Calculated properties

HfTi₂ZrO₈ (P422) was studied in HSE06 (remark: doubtful: it includes the strain energy of another functional's geometry), where its energy of mixing ΔE_mix (reference states: Hf₃ZrO₈ and Ti₃ZrO₈, both in space group P4̄2m) equals -50.39 meV/atom.